DFT results

Q: What does scattering in proportion to the density of states in r2SCAN with spin-orbit coupling give for Sb2SeCl in R-3m (temperature: 900, doping: 20)?
A: The thermoelectric power for 10²⁰ electrons/cm³ at 900 K assuming a relaxation time inversely proportional to the density of states is -63 μV K⁻¹ and the thermopower at p = 10²⁰ cm⁻³ and T = 900 K with a scattering rate proportional to the density of states is -83 μV K⁻¹.